When the (100) surface plane of Co<sub>2</sub>Pt<sub>2</sub>Ni<sub>3</sub> [#12] (8.0 Å thick film) is calculated with DFT-r2SCAN, the work function is 4.53 eV.
When ZrSn<sub>2</sub>PtSe<sub>8</sub> [#5] is calculated with r²SCAN+rVV10, the calculated bandgap is 0.74 eV.
We ran DFT-HSE06 on substitutional sodium on the scandium site in AlB2-type ScB<sub>2</sub> (sublattice concentration 1/8) and found that its D(E) averaged from about 0.4 eV below to about 0.4 eV above E<sub>F</sub> is 0.162 states/eV per atom.
When the (100) surface of Ag3AsS4 [Pmn21] (3.9 Å film) is calculated with MS0, the calculated bandgap is 2.05 eV.
We ran rev-vdW-DF2 on a neutral niobium vacancy defect (14-fold site) in Nb<sub>3</sub>Mo<sub>2</sub> [#139] (Mo-rich case, periodic cell with 25 atoms) (remark: doubtful: it includes the strain energy of another functional's geometry) and found that its ΔE<sub>f</sub> is 3.90 eV.
We ran DFT-PBEsol on Ag<sub>2</sub>B<sub>2</sub>TeSe<sub>3</sub> [#1] and found that its atomic volume is 19.6 Å³/atom.
When double perovskite La<sub>2</sub>CoPtO<sub>6</sub> is calculated with DFT-PBEsol, the Debye characteristic temperature from elastic data is 327.8 K.
When substitutional phosphorus on the tellurium site in TaMo<sub>3</sub>Se<sub>7</sub>Te [#156] (sublattice concentration 1/4) is calculated with r²SCAN+D3(BJ) (remark: doubtful: the cells may differ in a second way, such as a distortion that only some of them made, so their differences needn't come from the stated change), the D(E) averaged from about 0.4 eV below to about 0.4 eV above E<sub>F</sub> is 0.299 states/eV per atom.
We ran PBEsol+DMFT on the (001) surface plane of Ti<sub>5</sub>Co<sub>6</sub>Cu [#71] (6.0 Å thick film) and found that its maximum dynamically screened moment of a d shell in the paramagnetic state is 0.194 μB, its largest equal-time local magnetic moment of any d shell is 1.647 μB and its quasiparticle mass renormalization is 1.341.
We ran DFT-r2SCAN on the (110) surface of PtAg3Zn4 [P4/mmm] (4.1 Å film) and found that its surface energy γ is 1.09 J m⁻².
When substitutional sulfur on the bromine site (site 2 of 3) in a sheet of AuAlClBr<sub>3</sub> (sublattice concentration 1/18) is calculated with DFT-r2SCAN (remark: doubtful), the electron affinity is 6.08 eV.
When the (110) surface of Ru3RhAl4 [P4/mmm] (6.3 Å film) is calculated with DFT-r2SCAN, the surface energy γ is 2.40 J m⁻².